Simulation summary

Q: What does DFT-HSE06 give for V_O in a-In-Zn-O (In:Zn = 1:2) (remark: a learned potential made the glass; not checked against measurements)?
A: The σ(Em) for long-range migration from the deepest site, over samples, q = +2 is 0.16 eV.

Q: What does DD-PBE0 give for H interstitial in amorphous In-Ga-Zn-O (In:Ga:Zn = 3:1:1) (remark: a learned potential made the glass; the activation energy is too high, to judge by measurements)?
A: The σ(Em) for long-range migration from the deepest site, over samples, q = +1 is 0.12 eV.

Q: What does DFT-r2SCAN give for interstitial H in amorphous InGaZnO4 (cooled at 3 K/ps) (remark: a learned potential made the glass; the activation energy is too high, to judge by measurements)?
A: The σ(Em) for long-range migration from the deepest site, over samples, q = +1 is 0.08 eV.